RbAg3SeS (C2/m)
functional: r²SCAN
average Bader volume of Rb: 28.2 Å3
average Bader volume of Ag: 19.4 Å3
average Bader volume of Se: 31.6 Å3
average Bader volume of S: 26.5 Å3

YPt<sub>4</sub> (Imma, No. 74)
functional: r²SCAN
atomic volume: 17.1 A^3/atom